First-principles data

Compound  Space group  Case  Method  Remark  Result
SrCu4As2  R-3m  at the r2SCAN equilibrium geometry  PBEsol + Boltzmann transport with a constant mean free path  not checked against measurements  transverse orbital magnetoresistance Δρ/ρ (averaged over three axes, with field times mean free path at 100 T nm) 1.3 %; transverse orbital magnetoresistance Δρ/ρ (averaged over three axes, with field times mean free path at 1000 T nm) 39 %; longitudinal orbital magnetoresistance Δρ/ρ (averaged over three axes, with field times mean free path at 100 T nm) 0.58 %; longitudinal orbital magnetoresistance Δρ/ρ (averaged over three axes, with field times mean free path at 1000 T nm) 19 %
B-doped Ge (Fd-3m, 3.12 at.% substitutional B, 1.4×10²¹ cm⁻³)  -  neutral dopants arranged periodically, fixed undoped r2SCAN cell, without spin-orbit interaction, Ec evaluated at L  r2SCAN  not checked against measurements  Fermi level below the valence band edge 0.483 eV; Fermi level below the conduction band edge 0.875 eV
clean W(110)  -  full inhibitor layer of FC6H4NH2 (bound by FC6H4NH2 → C6H5NF* + ½ H2), inhibitor coverage 2.7 nm⁻² (molecules), 1.48 nm² cell  r²SCAN+rVV10  -  work function 3.83 eV
interstitial C at the RuAl(110)/Ti-terminated TiN(111) interface  -  preferred interstitial site, one solute in every 1.64 nm², 13:21 surface cells coincident, 11.3° twist, TiN lattice strained by 1.7% and -1.2%  r2SCAN  not checked against measurements; an idealized interface, with no sites tried inside the TiN  segregation energy from an interstitial site in bulk RuAl (negative if bound) -1.73 eV
ThCr2Si2-type BaRu2As2  I4/mmm  at the r2SCAN equilibrium geometry  LAK  -  product ρλ of resistivity and mean free path (constant mean free path, along a) 22.4 ×10⁻¹⁶ Ω m²; product ρλ of resistivity and mean free path (constant mean free path, along c) 42.7 ×10⁻¹⁶ Ω m²; product ρλ of resistivity and mean free path (constant mean free path, from the conductivity's mean over directions) 26.6 ×10⁻¹⁶ Ω m²
amorphous Al2O3 film surface with an areal OH density of 7.2/nm²  -  reaction O-H* + MoF6 → O-MoF5* + HF at a full inhibitor layer of bis(dimethylamino)dimethylsilane (bound by SiMe2(NMe2)2 + H* → SiC4H12N* + C2H7N; 1.8 per nm²), less one molecule per cell,, 1.11 nm² of surface per supercell  r²SCAN+rVV10  not checked against measurements; one patch of a glass that a learned potential made; the slab has a lower form  transition-state energy (relative to the separated reactants) -0.75 eV; activation barrier (from the adsorbed state) 0.52 eV; shift of the transition-state energy by the inhibitor (inhibited less uninhibited surface, each at its best site) 0.50 eV; reaction energy (from the separated reactants to the adsorbed products) -1.86 eV; reaction energy (from the separated reactants to the separated products) -1.23 eV
initially bare Al(110), after adsorbing 8.9 N per nm²  -  reaction 1/2 N2(g) → N(surface), 0.90 nm² cell  r²SCAN+rVV10  this method missed its lab check; a rebuilt layer, which a real surface needn't reach  mean reaction energy (from zero up to this coverage) -2.00 eV; mean reaction energy (from 6.7 per nm² up to this coverage) -2.24 eV
a-InGaZnO4 model prepared by cooling at 270 K/ps  -  Zn atom (neighbours O at 1.93, 1.94, 1.97 and 2.11 Å; nearest metal Ga at 3.08 Å; 2.49 Å from the defect) at interstitial H (charge +1; as a hydroxyl; nearest metals Zn at 2.5 Å, Zn at 2.5 Å, In at 2.7 Å, Ga at 3.0 Å and Ga at 3.0 Å)  r2SCAN  not checked against measurements; a learned potential made the glass; without the cell's charged background, about 0.2 eV higher per unit of positive charge; with the core hole its sign may differ  initial-state Zn 1s binding-energy shift (relative to its element's mean in the defect-free film) 0.34 eV; initial-state Zn 1s binding-energy shift (relative to the same atom without the defect) 0.62 eV
single interstitial Ru atom in a-Ta39Al14N47  -  largest-void insertion with ionic relaxation, mean of the per-site values  r2SCAN  this method missed its lab check; a learned potential made the glass; single hops understate the barrier to diffusion  barrier of the easiest single hop 1.20 eV; solution energy at the easiest hop's saddle (against bulk Ru) 2.79 eV
amorphous indium zinc oxide with an atomic In:Zn ratio of 2:1  -  48 In atoms, pristine structure from quench run 1  r²SCAN with semicore states  such values missed their lab check, which had only other elements; a learned potential made the glass  mean size of the quadrupole coupling C_Q of ¹¹⁵In (over all) 240 MHz; mean size of the quadrupole coupling C_Q of ¹¹⁵In (over the 3 bonded to 4 O) 296 MHz; mean size of the quadrupole coupling C_Q of ¹¹⁵In (over the 19 bonded to 5 O) 270 MHz; mean size of the quadrupole coupling C_Q of ¹¹⁵In (over the 26 bonded to 6 O) 211 MHz
the reaction SiClF* → SiCl* + F* on Ni/Si-terminated NiSi(111)  -  -  r²SCAN+rVV10//rev-vdW-DF2  the same calculation in rev-vdW-DF2 missed its lab check; the surface itself rearranges  activation barrier from the adsorbed reactant 0.34 eV
gaseous Ge(SiH3)3  -  name: tris(silyl)germanium  ωB97M-V//ωB97X-D3(BJ)  -  Ge 4p share of the orbital emptied by vertical ionization 78 %; H 1s share of the orbital emptied by vertical ionization 12 %; root-mean-square radius of the orbital emptied by vertical ionization 1.9 Å